Computed values

With MACE-MPA-0 (machine-learned potential), we obtain for ZrV3Ru4 (P4/mmm) (remark: without LO-TO splitting) a top zone-centre optical mode of 270 cm^-1. Calculations on TiIr (Cmcm) with r²SCAN+rVV10 yield a DOS near EF (about ±0.2 eV) of 0.768 states/eV per atom and an energy relative to the Cmmm phase of 7.22 meV/atom.